## Y2RuGa4Ge2 in No. 139
r2SCAN results
average volume per atom: 19.4 Å³/atom